{"formula": "LaMgPt4", "sg": "F-43m, #216", "xc": "r²SCAN", "average volume per atom [A^3/atom]": 18.7}
{"formula": "H5K2Na3", "sg": "C2/m, #12", "xc": "r²SCAN", "shortest Na–H distance [angstrom]": 2.27, "shortest K–H distance [angstrom]": 2.75}
{"formula": "Al5Au3Sc2", "sg": "Cmc21, #36", "xc": "r²SCAN", "plasma frequency ω_p [eV]": 3.34, "square root of the mean-square Fermi velocity [×10⁵ m/s]": 5.16, "product of resistivity and mean free path [×10⁻¹⁶ Ω m²]": 24.0, "smallest intraband plasma frequency [eV]": 1.61, "largest principal plasma frequency [eV]": 4.78, "ρλ along the most favorable axis [×10⁻¹⁶ Ω m²]": 11.8}
{"formula": "OP2S3Sc6", "sg": "C2/m, #12", "xc": "r²SCAN", "reflectivity for light of wavelength 450 nm [%]": 23, "reflectivity for light of wavelength 550 nm [%]": 18, "reflectivity for light of wavelength 633 nm [%]": 29, "reflectivity for light of wavelength 650 nm [%]": 34}
{"formula": "AsCl6CoTl", "sg": "P312, #149", "xc": "r2SCAN+U+rVV10", "m(Co) [Bohr magnetons]": 2.67, "m(Cl) [Bohr magnetons]": 0.03}
{"formula": "AsLuPd5", "sg": "P4/mmm, #123", "xc": "r²SCAN", "average Bader volume of Lu [Å^3]": 12.8, "average Bader volume of Pd [Å^3]": 17.7, "average Bader volume of As [Å^3]": 14.6}
{"formula": "Ca2MnPd3Sb4", "sg": "P-4m2, #115", "xc": "r²SCAN", "shortest Pd–Sb distance [angstrom]": 2.62, "shortest Mn–Sb distance [angstrom]": 2.73, "shortest Ca–Sb distance [angstrom]": 3.37}
{"formula": "C3Nb4Si3V2", "sg": "C2/c, #15", "xc": "r²SCAN", "average volume per atom [A^3/atom]": 12.9}
{"formula": "Cu4Ge", "sg": "Imma, #74", "xc": "r²SCAN", "ε″ (interband, 0.5 eV)": 84, "ε″ (interband, 0.75 eV)": 49, "ε″ (interband, 1 eV)": 34, "ε″ (interband, 1.25 eV)": 26, "ε″ (interband, 1.5 eV)": 21, "ε″ (interband, 2 eV)": 15}
{"formula": "NbFe2B4", "sg": "Immm", "xc": "r²SCAN", "4d-projected electron count per Nb site in the occupied bands": 4.1, "centre of gravity of the occupied Nb 4d states with respect to the Fermi energy [eV]": -4.40, "3d-projected electron count per Fe site in the occupied bands": 6.7, "centre of gravity of the occupied Fe 3d states with respect to the Fermi energy [eV]": -2.72, "2p-projected electron count per B site in the occupied bands": 2.6, "centre of gravity of the occupied B 2p states with respect to the Fermi energy [eV]": -5.41}
{"formula": "NH4VO2(SO4)·3H2O", "sg": "P21", "xc": "r2SCAN+rVV10", "average Bader volume of N [Å^3]": 14.1, "average Bader volume of H [Å^3]": 2.0, "average Bader volume of V [Å^3]": 6.7, "average Bader volume of S [Å^3]": 3.5, "average Bader volume of O [Å^3]": 15.7}
{"formula": "Hf2K3NaS6", "sg": "C2/m, #12", "xc": "r²SCAN", "CB effective mass m_e* at 18° from the a* direction [m_0]": 0.80, "electron effective mass along [010] [m_0]": 1.2, "conduction-band effective mass at 18° from the c axis [m_0]": 1.4}